Calculated properties

tetragonal Cr1 Mn1 Ti1 V1(1 1 0) slab in P4mm, #99, 6.1 Å film; DFT (r2SCAN) (remark: doubtful); mean distance to the nearest neighbour 2.513 Å
hexagonal Al1 Ga2 Y6(10-10) slab in P-62m, #189, 6.7 Å film; DFT (r2SCAN); mean distance to the nearest neighbour 2.947 Å; distance between the film's outermost nuclei 5.381 Å; shortest distance between two atoms 2.894 Å